Calculated properties

Q: What does DFT-r2SCAN give for the Bi₂Te₂Se (100) surface in P2₁/m, No. 11 (12.3 Å film)?
A: The specific surface energy is 0.12 J/m².

Q: What does DFT-PBEsol give for the Ca₃Ag₂F₈ (001) surface in P2/m, No. 10 (9.6 Å film)?
A: The specific surface energy is 0.34 J/m².